[r2SCAN meta-GGA] beta′-molybdenum(VI) oxide, Lu substituting for Mo (site 1 of 2), 1 out of 8: total magnetic moment per cell = 3 μB, largest local spin magnetic moment μ_spin = 0.821 μB
[DFT-LDA] orthorhombic Ga6PAs3Sb2 [C222, #21], neutral Sb vacancy, supercell size: 24 atoms (remark: doubtful): total magnetic moment per cell = 0.000 μB, largest local spin magnetic moment μ_spin = 0.000 μB
[DFT (PBEsol)] BaZnTe2O7 [Ama2], Sb substituting for Te (6-fold site), 1 in 8 (remark: doubtful): total magnetic moment per cell = 0.420 μB, largest local spin magnetic moment μ_spin = 0.042 μB
[DFT (PBEsol)] pyrite-type GeN2, O substituting for N, 1 out of 16: total magnetic moment per cell = 1 μB, largest local spin magnetic moment μ_spin = 0.480 μB